DFT results

Within r²SCAN, WRuB (space group Cmcm) (no spin) is found to have a bulk modulus of 310 GPa. Be3SiB2 (space group I-42d, #122) was studied in PBE, where its bulk modulus equals 160 GPa. Within r²SCAN, ZrNi2Ge2 (space group I4/mmm) is found to have a bulk modulus of 162 GPa. monoclinic V6C5 (space group C2/m, #12) was studied in PBE, where its bulk modulus equals 236 GPa. Within r²SCAN, YNiBi2 (space group P4/nmm, #129) is found to have a bulk modulus of 71 GPa. Within r²SCAN, Sr2TlIn (space group Fm-3m, #225) (spin-paired calculation) is found to have a bulk modulus of 30 GPa. SrAu2Al2 (space group P4/nmm, #129) was studied in r²SCAN, where its bulk modulus equals 83 GPa. TiO2 (space group P-31m, #162) (spin-paired calculation) was studied in r2SCAN+U, where its bulk modulus equals 236 GPa. Measurements on TiO2 (rutile, P42/mnm) find a bulk modulus of 224 GPa. VNiAs (space group Pnma, #62) was studied in PBE, where its bulk modulus equals 176 GPa. ThRh2Si2 (space group I4/mmm, #139) was studied in r²SCAN, where its bulk modulus equals 177 GPa. GdAuCd (space group P-62m, #189) was studied in r²SCAN, where its bulk modulus equals 85 GPa. BiAuTe2 (space group R-3m, #166) was studied in r2SCAN+rVV10, where its bulk modulus equals 68 GPa. Y2Ni3B6 (space group Cmmm, #65) was studied in PBE, where its bulk modulus equals 187 GPa. Within PBE, perovskite-type YRh3B (space group Pm-3m) is found to have a bulk modulus of 183 GPa. Ba3PBr3 (space group P21/m) was studied in r²SCAN, where its bulk modulus equals 22 GPa. Within r²SCAN, TaV3Ru2B4 (space group Amm2) (no spin) is found to have a bulk modulus of 288 GPa. Within r2SCAN+rVV10, CoMn2O5(OH) (space group P21, #4) is found to have a bulk modulus of 230 GPa. Within r²SCAN, MgPtF6 (space group R-3) is found to have a bulk modulus of 37 GPa. Li2AlB (space group F-43m) was studied in r²SCAN, where its bulk modulus equals 78 GPa. RuBe2 (space group P4/nmm, #129) was studied in r²SCAN, where its bulk modulus equals 193 GPa. RePdPt7Pb (space group I4/mmm, #139) was studied in r²SCAN, where its bulk modulus equals 230 GPa. TaMnSi (space group P-62m, #189) was studied in PBE, where its bulk modulus equals 205 GPa. Within r2SCAN+rVV10, Nb4SiTe2S2 (space group I4/mmm, #139) is found to have a bulk modulus of 59 GPa. Within r²SCAN, MnBe3 (space group P63/mmc, #194) is found to have a bulk modulus of 120 GPa.